monoclinic AuLaO3(100) surface (P21/m, no. 11), 11.4-Å-thick slab / HSE06 / conduction band minimum below the vacuum level 1.87 eV
tetragonal BiNbO4(101) surface (I41/a, no. 88), 9.6-Å-thick slab / r2SCAN / γ_surf 0.50 J/m^2
hexagonal Al6Cu3Sr2(10-10) surface (P-62m, no. 189), 13.4-Å-thick slab / r2SCAN / mean distance to the closest neighbouring atom 2.586 angstrom / vertical distance between the film's topmost and bottommost nuclei 11.29 angstrom / minimum interatomic distance 2.334 angstrom
baddeleyite-type O2Ti (P21/c, no. 14), Na_Ti, 1/8 substitution / PBEsol (remark: doubtful: the cell isn't fully relaxed) / calculated maximum bandgap in the neighbourhood of the Fermi energy 1.877 eV / calculated E_LUMO − E_HOMO 0.182 eV [observed: undoped O2Ti (anatase, I41/amd): band gap 3.2 eV (bulk value)]
orthorhombic Cl2Pb(001) surface, 10.0-Å-thick slab / r2SCAN / conduction band minimum below the vacuum level 4.18 eV
monoclinic AgMg15Si8 (Cm, no. 8) / LDA / average DOS within approximately ±0.4 eV of the Fermi level 0.244 states/eV per atom
K3CrH6 (Fm-3m), (110) surface, 5.9 Å film / HSE06 / vertical distance between the film's topmost and bottommost nuclei 4.632 angstrom / minimum interatomic distance 1.718 angstrom
rhombohedral Nb2O3(10-11) surface (R-3, no. 148), 12.5-Å-thick slab / vdW-DF3-opt2 / calculated bandgap 0.44 eV
SrPt2SnAs (P21/m), (010) surface, 8.9 Å film / PBEsol / γ_surf 0.79 J/m^2
cubic CoTi2 (Fd-3m, no. 227), Mg_Ti (6-fold site), 1/16 substitution / r2SCAN / substitutional energy 1.24 eV
Ti6Fe3CoZn2 (I4mm) / r2SCAN (remark: doubtful) / cell volume per atom 14.0 Å^3/atom
monoclinic HfLu3N4Sc (Cm, no. 8) / r2SCAN / cell volume per atom 14.1 Å^3/atom